Calculated properties

| formula | space group | case | method | remark | result |
|---|---|---|---|---|---|
| PdHf₂H₂ | I4/mmm | structure optimized with r2SCAN | r2SCAN + Boltzmann transport with a constant mean free path | this method missed its lab check; a component's sign depends on the scattering that is assumed | normal Hall coefficient at 295 K (low field along a, negative for n-type conduction) -1.23 ×10⁻¹⁰ m³/C; initial slope dρ_H/dB of the ordinary Hall resistivity at 295 K for B ∥ c (negative if electron-like) -0.261 ×10⁻¹⁰ m³/C; directional mean of the ordinary Hall coefficient for ωcτ ≪ 1 at 295 K (RH < 0 for electrons) -0.905 ×10⁻¹⁰ m³/C |
| PtLuP | P6̄m2 | - | RPBE + Boltzmann transport with electron-phonon scattering | the same calculation in r2SCAN missed its lab check on Hall coefficients for a constant mean free path; the lattice has imaginary phonons at 295 K in one or more functionals | normal Hall coefficient at 295 K (low field along a, negative for n-type conduction) -0.704 ×10⁻¹⁰ m³/C; initial slope dρ_H/dB of the ordinary Hall resistivity at 295 K for B ∥ c (negative if electron-like) 12.8 ×10⁻¹⁰ m³/C; directional mean of the ordinary Hall coefficient for ωcτ ≪ 1 at 295 K (RH < 0 for electrons) 3.81 ×10⁻¹⁰ m³/C; Hall mobility μH limited by electron-phonon scattering (T = 295 K, from orientationally averaged quantities) 11 cm² V⁻¹ s⁻¹ |
| pyrite-type palladium diantimonide | - | structure optimized with r2SCAN | r2SCAN+SOC + Boltzmann transport with a constant relaxation time | the same calculation in r2SCAN missed its lab check on Hall coefficients for a constant mean free path | ordinary Hall effect (OHE) coefficient at 295 K (weak field, negative for electrons) 2.18 ×10⁻¹⁰ m³/C |
| Sn₂Ni₄Ca | I4/mcm | structure optimized with r2SCAN | PBEsol + Boltzmann transport with a constant mean free path | the same calculation in r2SCAN missed its lab check; so anisotropic that a polycrystal's value can lie far from the mean | normal Hall coefficient at 295 K (low field along a, negative for n-type conduction) -2.00 ×10⁻¹⁰ m³/C; initial slope dρ_H/dB of the ordinary Hall resistivity at 295 K for B ∥ c (negative if electron-like) -3.34 ×10⁻¹⁰ m³/C; directional mean of the ordinary Hall coefficient for ωcτ ≪ 1 at 295 K (RH < 0 for electrons) -2.45 ×10⁻¹⁰ m³/C |